Simulation summary

[DFT-HSE06] manganese tetraboride (Pnnm): net magnetic moment μ = 0.15 μB per atom
[AM05] BeCd₃Te₃S (Cm): enthalpy of formation = -0.42 eV/atom
[DFT-PBEsol] MgZn₄SeTe₄ (R3m): enthalpy of formation = -0.51 eV/atom
[PET-MAD-S 1.6 (machine-learned potential)] Cs5ClI4 (Immm): lowest zone-centre optic mode frequency (negative when imaginary) = 13.01 cm⁻¹
[r2SCAN+D3(BJ)-ATM] KRbTl₂O₂ (potassium rubidium thallium oxide) (Cm): volume per atom = 24.2 Å³ per atom
[HISS] Ag₂BrCl₃ (Pm): calculated E_gap = 0.00 eV
[MS-PBEl] intermetallic W₂AuPd₃ (Pmm2), uniaxially strained by +0.8% along [001]: volume per atom = 15.1 Å³ per atom
[PET-OMat-S (machine-learned potential)] SnSiGe2 (P3m1), +1.5% uniaxial strain along [1-100]: lowest zone-centre optic mode frequency (negative when imaginary) = 32.49 cm⁻¹